{"compound": "monoclinic HfO2", "space_group": "P21/c", "system": "Y(Hf)-Li(i), charge -1, spin 1/2, about C1 symmetry, nucleus: Hf with 7 O at 2.04 to 2.26 Å, 3.64 Å from the atom with the most spin", "method": "PBEsol on HSE06 geometries", "remark": "this charge is never the stable one", "atomic spin population (Voronoi partitioning) [electrons]": 0.011}
{"compound": "hexagonal La2O3", "space_group": "P-3m1", "system": "F on O's site next to a vacancy of O, charge -1, spin 1, on the O site with 6 La at a mean 2.73 Å and the O site with 4 La at a mean 2.39 Å, about Cs symmetry, nucleus: F with 6 La at 2.67 to 2.95 Å and 3 O at 2.96 to 3.06 Å, part of the defect, 4.91 Å from the atom with the most spin", "method": "PBEsol on HSE06 geometries", "atomic spin population (Voronoi partitioning) [electrons]": 0.024}